* cubic Cd$_{4}$TeSe$_{3}$ (No. 215), temperature: 300, carriers: electrons, doping: 18: r2SCAN mobility of electrons at 300 K by AMSET along the second-best axis 581 cm²/(V s), share of polar phonons in the pure crystal's scattering of electrons at 300 K 97 %, rate at which polar phonons scatter electrons in the pure crystal at 300 K 29.4 per ps, mobility with 10¹⁸ electrons per cm³ at 300 K by AMSET 706 cm²/(V s), conductivity with 10¹⁸ electrons per cm³ at 300 K by AMSET 113 S/cm, peak power factor with electrons at 300 K by AMSET along the best axis 5.3 μW/(cm K²)